PBEsol gives ScBiTeO6 (#19) a ρ of 6.62 g cm⁻³ and an E_compound − E_competing phases of -21 meV per atom.